crystal; space group; system; method; result
Hf2PdNiSi4; Pm, no. 6; -; vdW-DF-C09; D(E) averaged from about 0.4 eV below to about 0.4 eV above EF 0.482 states/eV per atom
MgPt6Sn; P4/mmm; neutral Pt-on-Sn antisite, 32-atom cell; r²SCAN+rVV10; D(E) averaged from about 0.4 eV below to about 0.4 eV above EF 0.761 states/eV per atom
Sr2Au4Zn3Ga; C222, no. 21; Co-for-Zn substitution (4-fold site), 1 in every 9 substituted; AM05; "D(E) averaged from about 0.4 eV below to about 0.4 eV above EF 0.502 states/eV per atom; degree of spin polarisation around EF -16.05 %; cell spin magnetic moment 1.28 Bohr magnetons; maximum local spin moment 1.511 Bohr magnetons"
Ti5Ta; P-62m, no. 189; vanadium-for-Ta substitution, 1 in every 6 substituted; HSE06 hybrid DFT; D(E) averaged from about 0.4 eV below to about 0.4 eV above EF 0.959 states/eV per atom